DFT results

At the r2SCAN+SOC level, Sn2Ge2BSi7 (P1) (close pair) (remark: doubtful: it includes the strain energy of another functional's geometry) shows a binding energy Eb of the defect pair (negative for attraction) of 0.858 eV.
According to r2SCANh, neutral Sᵢ in AlCrLa₃S₇ (P6₃, hexagonal) (periodic cell with 24 atoms) has a cell spin magnetic moment of 8 Bohr magnetons and a largest local magnetic moment (spin contribution) of 3.528 Bohr magnetons.
At the r2SCAN level, neutral V(Sn) (site 1 of 2) in Sn₄CrSe₈ (R-3m, rhombohedral) (26-atom cell, chemical potentials of the pure elements) shows a formation energy of -0.13 eV.
At the PBEsol level, Ca2MgSe3 (Immm) (remark: without LO-TO splitting) shows a top zone-centre optical mode of 226 1/cm.
According to PBEsol, O substituting for C in HfZr2CN2 (I4/mmm) (1 in 5) has a density of electronic states g(E) within roughly 0.4 eV on either side of the Fermi level of 0.299 states/eV per atom.
According to LDA, the (010) facet of Bi₂AgSe₃Cl (P2₁/m, monoclinic) (4.1 Å thick film) has a calculated E_gap of 1.32 eV.
At the optB86b-vdW level, Zn(Al) (next to 2 Co and 6 Ru) in Al₃CoRu₂ (Fmmm, orthorhombic) (substituted fraction x = 1/12) shows a density of electronic states g(E) within roughly 0.4 eV on either side of the Fermi level of 0.758 states/eV per atom.
According to rev-vdW-DF2, Au(Rh) (next to 7 Mg, 6 Rh and 1 V) in Rh₄VMg₃ (R-3m, rhombohedral) (substituted fraction x = 1/16) has a density of electronic states g(E) within roughly 0.4 eV on either side of the Fermi level of 0.501 states/eV per atom.
According to r2SCAN+D3(BJ)-ATM, C(N) in Ga₄NAs₂Sb (I-42m, tetragonal) (substituted fraction x = 1/4) has an energy of substitution of 2.00 eV.
According to HSE06, As(N) in Ba₃Si₆N₂O₁₂ (P-3, trigonal) (substituted fraction x = 1/4) has a calculated largest eigenvalue gap in the neighborhood of the Fermi level of 4.888 eV and a calculated occupied-unoccupied gap of 4.888 eV. In the lab, undoped Ba3Si6N2O12 (P-3) shows an optical gap of 5.25 eV (powder, Tauc plot with exponent 1/2, diffuse reflectance).
At the r2SCAN level, ordered CoGa₀.₂₅Al₀.₇₅ (Pmmm, orthorhombic) shows a cell volume per atom of 11.3 Å³ per atom.
According to PBEsol, the (110) facet of WTl₂Cl₄Br₂ (C2/m, monoclinic) (11.4 Å thick film) has an electron work function of 4.52 eV.
According to PBEsol, neutral V(Al) in Al₂AuNb (P4/mmm, tetragonal) (periodic cell with 32 atoms) has a density of electronic states g(E) within roughly 0.4 eV on either side of the Fermi level of 0.427 states/eV per atom.
According to PBEsol, the (010) facet of HgPb₂O₂Cl₂ (C2/m, monoclinic) (5.8 Å thick film) has a surface energy of 0.37 J/m2.
At the r2SCAN level, a thin film exposing the (100) face of Ni₄Ir (thickness ≈ 8 Å, indexed as {310} in the underlying cubic cell, Cu substituted for the outermost Ni) (remark: doubtful) shows an electron work function of 4.71 eV.
According to PBEsol, neutral Oᵢ in WGeSi (I4mm, tetragonal) (periodic cell with 36 atoms) (remark: doubtful: it relaxed to a cell whose proportions differ from the given one's by over 8%) has a density of electronic states g(E) within roughly 0.4 eV on either side of the Fermi level of 0.225 states/eV per atom.